FeNiSi2 (P4/mmm, no. 123) / HSE06 / compression modulus 198 GPa
Ti5Ru (Cmmm, no. 65) / PET-OMat-S (machine-learned potential) / compression modulus 125 GPa